Simulation summary

We ran rev-vdW-DF2 on SiH2I2 adsorbed on Co/Si-terminated CoSi(100) precovered with 1.9 (EtCp) per nm² (1.56 nm² cell) (remark: it may split as it lands) and found that its shortest I–Co bond length between adsorbate and surface is 2.58 Å, its shortest Si–Co bond length between adsorbate and surface is 2.18 Å, its shortest H–Co bond length between adsorbate and surface is 1.54 Å, its max. I-Si bond length (adsorbate) is 2.72 Å and its max. Si-H bond length (adsorbate) is 1.82 Å.